First-principles data

1. AgBi2Se3Cl [P21/m], (010) surface, 10.2 Å film: HISS (remark: doubtful: it includes the strain energy of another functional's geometry) γ_surf 0.38 J m⁻²
2. Ca2MnWO6 [P21/c], Mo substituting for W, 1 in 4: PBEsol+DMFT (remark: not the ground state) max. long-lived d moment (PM state) 4.767 μB, largest instantaneous d-shell moment m_inst 4.792 μB
3. InGa4N5 [Imm2], neutral N vacancy (next to 2 Ga and 2 In), 30-atom cell, from the pure elements: hybrid DFT (HSE06) (remark: doubtful: it includes the strain energy of another functional's geometry) defect formation energy 2.65 eV
4. titanium tin tantalum sulfide (TiSn2TaS8), atomically thin sheet: DFT (r2SCAN) workfunction 5.82 eV